DFT results

H2O on amorphous SiO2 with 4.1 Si-CH3 groups/nm², molecularly adsorbed at 0.69 per nm² by ωB97M-V//r²SCAN+rVV10 (remark: not checked against measurements; one small patch, and a learned potential made the glass) → adsorbate binding energy E_b (more negative = stronger binding) -0.41 eV
SiMe2Cl2 adsorbed on amorphous Al2O3 with 7.2 OH per nm², coverage 0.90 per nm², intact by HSE06-D3//r²SCAN+rVV10 (remark: not checked against measurements; one small patch, and a learned potential made the glass; the surface is metastable, as it has a lower form; at best metastable, as a reacted form is lower in r2SCAN+rVV10) → adsorbate binding energy E_b (more negative = stronger binding) -0.84 eV
SiH2 adsorbed on Cl-terminated Si(100)-(2×1) with one Cl per dimer atom, molecularly adsorbed at 0.85 per nm² by rev-vdW-DF2//r²SCAN+rVV10 (remark: not checked against measurements; at best metastable, as a reacted form is lower in r2SCAN+rVV10) → adsorbate binding energy E_b (more negative = stronger binding) -0.91 eV
CH4 on amorphous HfO2 with 6.7 OH/nm², molecularly adsorbed at 0.84 per nm² by RPA@PBEsol//r²SCAN+rVV10 (remark: not checked against measurements; one small patch, and a learned potential made the glass) → adsorbate binding energy E_b (more negative = stronger binding) -0.19 eV